{"compound": "amorphous La2Si2O7", "system": "reaction La-O + CH3OH → La-OCH3 + H-O of one molecule with one La-O bond, at one 2.16 Å bond picked for a low transition state and for a low product, with the attacked La bonded to 6 O, and the leaving O to 3 La at angles of 127° and 138° to the bond, in the product", "method": "r2SCAN+rVV10", "remark": "a learned potential made the glass; other bonds change too; the attacked bond doesn't fully break", "q_Bader(attacked La) [e]": 2.22, "partial charge (Bader) on the leaving O [e]": -1.34, "QTAIM charge of the molecule's O atom [e]": -1.24, "Bader charge of the transferred hydrogen [e]": 0.62}